Simulation summary

r²SCAN-D4//ωB97X-D3(BJ) run on gas-phase ion-pair formation e⁻ + MgCpH → MgH⁺ + Cp⁻ + e⁻ (remark: not checked against measurements) finished: thermochemical threshold at 0 K = 8.91 eV
ωB97X-D3(BJ) run on gas-phase protolysis Co(acac)2 + HCl → Co(acac)Cl + Hacac, Hacac: acetylacetone (enol), acac: acetylacetonate finished: entropy of reaction at 298 K and 1 bar = 51.0 J/(mol K), reaction zero-point energy change ΔE_ZPE = 11.8 kJ/mol
LC-ωPBE-D3(BJ)/SMD//B3LYP-D4 with no outer waters run on the aqueous equilibrium [Ru(H2O)6]³⁺ + I⁻ ⇌ [RuI(H2O)5]²⁺ + H2O (remark: the same calculation in ωB97M-V/SMD missed its lab check; the method's mean absolute error on like measurements is 8.8 log units) finished: decadic logarithm of the complexation constant at 25 °C = 9.7
a collision-limit estimate on CCSD(T)//PBE0-D3(BJ) run on the gas-phase reaction MoCl5(OMe2) → MoCl5 + Me2O (remark: not checked against measurements) finished: log10(k∞,max/s⁻¹) at 200 °C = 10.4, log10(k∞,max/s⁻¹) at 300 °C = 11.7, log10(k∞,max/s⁻¹) at 400 °C = 12.5